{"compound": "CuAl5", "space_group": "P-6m2", "system": "neutral vacant Al site (VAl) (site 3 of 3), supercell size: 24 atoms", "method": "r²SCAN", "mean outward shift of the defect site's first shell of neighbours [Å]": -0.025, "largest shift of a host atom [Å]": 0.063}
{"compound": "CaMgAl(10-10) surface", "space_group": "P-62m", "system": "20.3 Å thick layer", "method": "HSE03", "remark": "doubtful: it includes the strain energy of another functional's geometry", "surface energy [J/m2]": 0.93}
{"compound": "Mg4MnCd3S4Te4", "space_group": "Cm", "method": "r²SCAN", "magnetic moment [μB/atom]": 0.31}
{"compound": "Co3C2Se2O10", "space_group": "C2/m", "method": "r²SCAN", "lattice constant a [Å]": 9.167, "lattice constant b [Å]": 6.466, "lattice constant c [Å]": 7.786}
{"compound": "BaAgZn2Pb", "space_group": "Imm2", "method": "MS1", "density of states within about 0.4 eV of the Fermi level [states/eV per atom]": 0.463}
{"compound": "Ca2LaCu4Ga2", "space_group": "C2/m", "method": "HSE06", "remark": "doubtful: it includes the strain energy of another functional's geometry", "formation energy [eV/atom]": -0.31}
{"compound": "La2YPt4Ga3", "space_group": "C222", "system": "neutral vacant Pt site (VPt) (site 3 of 3), 30-atom supercell, referenced to the pure elements", "method": "PBEsol", "formation energy [eV]": 2.40}
{"compound": "Mg2Cd2SeTe3", "space_group": "Amm2", "method": "PET-OMAD-S+D3(BJ) (machine-learned potential)", "formation energy [eV/atom]": -0.57}
{"compound": "La2AuZnSi2", "space_group": "P-6m2", "system": "(11-20) surface, 10.6 Å film", "method": "HSE06", "work function [eV]": 3.59}
{"compound": "low-pressure Mg3BN3", "system": "Cr dopant on a B site (CrB), 1 of 8 replaced", "method": "DSH", "remark": "doubtful: the result may have an error that comes from the set-up or the analysis", "largest spin moment on one atom [μB]": 2.464}
{"compound": "Ca3Ag8", "space_group": "Im-3m", "system": "Pd substituting for Ag (6-fold site), 1 in 32", "method": "HSE06", "substitution energy [eV]": -0.65}
{"compound": "Tl2PtCl5Br", "space_group": "I4mm", "method": "HSE06", "theoretical smallest direct gap [eV]": 2.854}
{"compound": "SnPtO4", "space_group": "C2/m", "system": "2D sheet, 3-layer stack", "method": "LDA", "ionization potential [eV]": 7.70}
{"compound": "ZrTl2Ga", "space_group": "Fmmm", "method": "vdW-DF3-opt2", "theoretical band gap [eV]": 0.00}
{"compound": "Mg2Hf2Pt3", "space_group": "Cm", "method": "PET-MAD-S 1.6 (machine-learned potential)", "volume [Å³/atom]": 18.5}
{"compound": "RaAgPoF(100) surface", "space_group": "P4/nmm", "system": "9.4 Å thick layer", "method": "N12", "surface energy [J/m2]": 0.18}
{"compound": "GeSe", "system": "Al dopant on a Ge site (AlGe) in a sheet, Al doping level: 3.7%", "method": "HSE06", "remark": "doubtful", "electron affinity [eV]": 3.30}
{"compound": "MnSnS4", "space_group": "P2/m", "system": "2D sheet, 3-layer stack", "method": "r²SCAN+rVV10", "theoretical band gap [eV]": 0.00}
{"compound": "V3GaC(110) surface", "space_group": "Cmcm", "system": "8.5 Å thick layer", "method": "r²SCAN", "surface energy [J/m2]": 2.96}
{"compound": "NbV2Ga2", "system": "thin (001)-oriented layer, ~10 Å thick ({110} of the parent tetragonal lattice)", "method": "LDA", "density of states within about 0.2 eV of the Fermi level [states/eV per atom]": 1.057, "spin polarisation near the Fermi level [%]": -0.39, "largest spin moment on one atom [μB]": 0.913}
{"compound": "Li2SnI4", "space_group": "P-1", "system": "In dopant on a Sn site (InSn), 1 of 5 replaced", "method": "HSE06", "theoretical widest gap near the Fermi level [eV]": 1.538, "theoretical gap between filled and empty levels [eV]": 0.000}
{"compound": "Fe12Ga3Ge", "space_group": "Imm2", "method": "PET-OMat-S (machine-learned potential)", "bulk modulus [GPa]": 119}
{"compound": "ZrPtZn2(110) surface", "space_group": "F-43m", "system": "8.9 Å thick layer", "method": "LDA", "remark": "doubtful: it includes the strain energy of another functional's geometry", "surface energy [J/m2]": 2.15}
{"compound": "Sn5Ge7Si4", "space_group": "P3m1", "system": "Sb substituting for Sn (next to 3 Si and 1 Sn), 1 in 15", "method": "r²SCAN", "lattice constant a [Å]": 4.168, "lattice constant c [Å]": 27.49, "mean distance from the doped site to its 4 nearest neighbours [Å]": 2.680, "change in volume per atom [%]": 0.556}
{"compound": "RuNi5(010) surface", "space_group": "Pmmn", "system": "11.2 Å thick layer", "method": "r²SCAN+rVV10", "surface energy [J/m2]": 2.76}
{"compound": "MgScNi(001) surface", "space_group": "Cmcm", "system": "5.7 Å thick layer", "method": "r²SCAN+rVV10", "density of states within about 0.2 eV of the Fermi level [states/eV per atom]": 0.763}
{"compound": "ordered BeHgS0.5Te1.5", "space_group": "Pmm2", "system": "neutral S-on-Te antisite defect (STe) (next to 2 Be), supercell size: 32 atoms", "method": "DSH", "theoretical widest gap near the Fermi level [eV]": 1.060, "theoretical gap between filled and empty levels [eV]": 1.060}
{"compound": "BaSrPt(110) surface", "space_group": "F-43m", "system": "15.8 Å thick layer", "method": "r²SCAN+SOC", "work function [eV]": 2.32}
{"compound": "Sc5Cu2", "space_group": "C2/c", "system": "neutral Cu interstitial, 28-atom cell, Cu-rich", "method": "r²SCAN", "formation energy [eV]": 0.08}
{"compound": "Ir4Ni", "space_group": "R-3m", "system": "Ag dopant on a Ni site (AgNi), 1 of 7 replaced", "method": "MS-B86bl", "remark": "doubtful: it includes the strain energy of another functional's geometry", "substitution energy [eV]": 1.10}
{"compound": "SnBiSbTe4", "space_group": "P2/m", "system": "2D sheet, 2-layer stack", "method": "r²SCAN+rVV10", "ionization potential [eV]": 4.93}
{"compound": "ZrTiTe3", "space_group": "P21/m", "method": "vdW-DF3-opt2", "theoretical band gap [eV]": 0.00}